At the r²SCAN level, substitutional Gd on the Si site (Gd_Si) in α-silicon nitride (Wyckoff 6c, CN = 4 (N), d_avg = 1.74 Å) shows a nearest-neighbour Gd–N distance, charge state -3 of 2.14 Å and a Gd dopant offset from the lattice site at q = -3 of 0.35 Å.